We ran DFT-LDA on the point defect Cl_i in Zr5O2N (C2/c, #15) (remark: with one O atom pushed out of its site) and found that its Cl binding energy (one added atom) is 0.44 eV and its volume occupied by a single inserted Cl atom is 11.8 Å^3. We ran r2SCAN meta-GGA on the point defect Cl_i in mercury cadmium oxide HgCd5O6 (C2/m, #12) (remark: with the framework broken) and found that its Cl binding energy (one added atom) is -2.89 eV. When the point defect Cl_i in palladium germanide Pd5Ge2 (C2/c, #15) is calculated with r2SCAN meta-GGA, the Cl binding energy (one added atom) is -1.06 eV, the volume occupied by a single inserted Cl atom is 25.0 Å^3 and the change in the cell's net magnetic moment due to a single chlorine interstitial is 0.00 Bohr magnetons. We ran r2SCAN meta-GGA on the point defect Cl_i in nickel palladium silicide Ni7PdSi8 (P-1, #2) (remark: with the framework broken) and found that its Cl binding energy (one added atom) is -4.36 eV. When the point defect Cl_i in cobalt nickel silicide Co7NiSi16 (Fm-3m, #225) is calculated with r2SCAN meta-GGA (remark: with one Ni atom pushed out of its site, with the framework broken), the Cl binding energy (one added atom) is -3.58 eV. We ran r2SCAN meta-GGA on the point defect Cl_i in aluminum hafnium nitride AlHf4N3 (P6_3/mmc, #194) and found that its Cl binding energy (one added atom) is -0.90 eV, its volume occupied by a single inserted Cl atom is 14.2 Å^3 and its change in the cell's net magnetic moment due to a single chlorine interstitial is 0.00 Bohr magnetons. We ran r2SCAN meta-GGA on the point defect Cl_i in thorium uranium copper silicide ThUCu4Si4 (P4/mmm, #123) (remark: with the framework broken) and found that its Cl binding energy (one added atom) is -3.23 eV. We ran r2SCAN meta-GGA on the point defect Cl_i in tantalum vanadium carbide TaV3C (Pnma, #62) (remark: with one C atom pushed out of its site, with the framework broken) and found that its Cl binding energy (one added atom) is -1.66 eV. We ran r²SCAN+rVV10 on interstitial Cl in Ga2SiTe (I-42d) (remark: may include the filling of a band, with the framework broken) and found that its Cl binding energy (one added atom) is -0.86 eV. When the point defect Cl_i in barium dysprosium iron oxide BaDyFe4O7 (P1, #1) is calculated with r²SCAN+U (remark: 4f moments left out), the Cl binding energy (one added atom) is 0.75 eV, the volume occupied by a single inserted Cl atom is 19.0 Å^3 and the change in the cell's net magnetic moment due to a single chlorine interstitial is -1 Bohr magnetons. We ran r2SCAN meta-GGA on the point defect Cl_i in niobium phosphide NbP (I4_1md, #109) and found that its Cl binding energy (one added atom) is -4.48 eV, its volume occupied by a single inserted Cl atom is 21.5 Å^3 and its change in the cell's net magnetic moment due to a single chlorine interstitial is 0.00 Bohr magnetons. We ran r2SCAN meta-GGA on the point defect Cl_i in hafnium tantalum nitride HfTaN2 (Pbcm, #57) (remark: with the framework broken) and found that its Cl binding energy (one added atom) is -7.54 eV. When the point defect Cl_i in vanadium carbide V4C3 (Cmmm, #65) is calculated with r2SCAN meta-GGA, the Cl binding energy (one added atom) is -2.22 eV, the volume occupied by a single inserted Cl atom is 14.8 Å^3 and the change in the cell's net magnetic moment due to a single chlorine interstitial is 0.00 Bohr magnetons. We ran r2SCAN meta-GGA on interstitial Cl in Ba5Ga6O14 (Cmc21) and found that its Cl binding energy (one added atom) is -1.03 eV, its volume occupied by a single inserted Cl atom is 20.4 Å^3 and its change in the cell's net magnetic moment due to a single chlorine interstitial is 1 Bohr magnetons. We ran r2SCAN meta-GGA on the point defect Cl_i in palladium germanide PdGe64 (R-3m, #166) (remark: with the framework broken) and found that its Cl binding energy (one added atom) is -1.41 eV. We ran r2SCAN meta-GGA on interstitial Cl in Zn2SiO4 (Pbca) (remark: with the framework broken) and found that its Cl binding energy (one added atom) is -2.99 eV. We ran r²SCAN+rVV10 on the point defect Cl_i in MgCd2Se2S (Cmc2_1, #36) (remark: with the framework broken) and found that its Cl binding energy (one added atom) is -0.51 eV. When the point defect Cl_i in monoclinic ZrO2 is calculated with r2SCAN meta-GGA, the Cl binding energy (one added atom) is -4.11 eV, the volume occupied by a single inserted Cl atom is 8.6 Å^3 and the change in the cell's net magnetic moment due to a single chlorine interstitial is 1 Bohr magnetons. We ran r2SCAN meta-GGA on the point defect Cl_i in hafnium aluminum carbide Hf5Al2C3 (R-3m, #166) and found that its Cl binding energy (one added atom) is 0.27 eV, its volume occupied by a single inserted Cl atom is 13.4 Å^3 and its change in the cell's net magnetic moment due to a single chlorine interstitial is 0.00 Bohr magnetons. We ran r2SCAN meta-GGA on the point defect Cl_i in hafnium titanium nitride HfTi2N2 (Immm, #71) and found that its Cl binding energy (one added atom) is 0.08 eV, its volume occupied by a single inserted Cl atom is 10.4 Å^3 and its change in the cell's net magnetic moment due to a single chlorine interstitial is 0.00 Bohr magnetons. We ran r2SCAN meta-GGA on the point defect Cl_i in Sc5SiS4 (I4/m, #87) (remark: with the framework broken) and found that its Cl binding energy (one added atom) is -2.05 eV. We ran r2SCAN meta-GGA on the point defect Cl_i in TiMoAl6 intermetallic (P4/mmm, #123) (remark: with the framework broken) and found that its Cl binding energy (one added atom) is -4.26 eV. When the point defect Cl_i in titanium germanide Ti5Ge4 (Pnma, #62) is calculated with r2SCAN meta-GGA, the Cl binding energy (one added atom) is -1.93 eV, the volume occupied by a single inserted Cl atom is 21.3 Å^3 and the change in the cell's net magnetic moment due to a single chlorine interstitial is 0.00 Bohr magnetons. We ran r2SCAN meta-GGA on the point defect Cl_i in vanadium molybdenum carbide VMoC (P3m1, #156) (remark: with the framework broken) and found that its Cl binding energy (one added atom) is -4.08 eV.